DFT results

TiRuRhAl in F-43m, Si-for-Al substitution, 1/8 substitution | r2SCAN meta-GGA | ΔE_sub: 0.5 eV
CaNbVO6 in Cm | PET-MAD-S 1.6+D3(BJ) (machine-learned potential) (remark: doubtful: the cells may differ in a second way, such as a distortion that only some of them made, so their differences needn't come from the stated change) | V/N: 13 Å³/atom
NiSe2V2O10 in P-1, neutral antisite Ni on the Se sublattice, supercell size: 30 atoms | DFT (PBEsol) | average outward relaxation of the first-neighbor shell around the defect: 0.098 angstrom | maximum host-atom displacement: 0.416 angstrom
ZrNbB2 in C2, C-for-B substitution (9-fold site), 1/14 substitution | r2SCAN meta-GGA | ΔE_sub: 0.9 eV
ZrMo3S5Te3 in P3m1, neutral S self-interstitial, 36-atom supercell, referenced to the pure elements | rVV10 (remark: doubtful: the cells may differ in a second way, such as a distortion that only some of them made, so their differences needn't come from the stated change) | defect formation energy: -0.2 eV
Ga2S2Te in R-3m | rVV10 | V/N: 23 Å³/atom
YScCu2O4 in P-3m1, (11-20)-oriented surface, d_slab = 8.4 Å | HISS | EA: 1.3 eV
Hf4Sb2AsP, (11-20) film, about 8 Å thick, with N for the outermost P | r2SCAN meta-GGA | calculated bandgap: 0.0 eV
Sr2GeTe4 in Ama2, P substituting for Te (site 3 of 3), 1 in 16 | r2SCAN meta-GGA | lattice constant a: 11.01 angstrom | b: 11.31 angstrom | c lattice constant: 8.004 angstrom | mean nearest-neighbor distance d_NN of the dopant site: 2.257 angstrom | atomic volume change ΔΩ/Ω_0: -2.191 %
Ca4YSe5 in I4/m | r2SCAN meta-GGA | DOS within ~0.2 eV of E_F: 0.242 states/eV per atom
Sc2ZrN2 in R-3m | HSE06 hybrid DFT | DOS within ~0.4 eV of E_F: 0.403 states/eV per atom
HgSbTeI in Cm, (010)-oriented surface, d_slab = 8.5 Å | HISS | calculated bandgap: 1.8 eV
orthorhombic Cd2SnO4, Ru-for-Cd substitution, 1/8 substitution | HSE06 hybrid DFT (remark: doubtful) | total magnetic moment per cell: 0.111 μB | largest on-site spin moment: 0.083 μB
YScInN3 in P4/nmm, (001) surface, 13.9 Å film | r2SCAN meta-GGA | IP: 3.2 eV
PtIn2 in Fm-3m | r²SCAN+SOC | DOS within ~0.4 eV of E_F: 0.410 states/eV per atom
Hf2Zr2Zn2In5 in Pm | DFT (PBEsol) | bulk elastic modulus: 102 GPa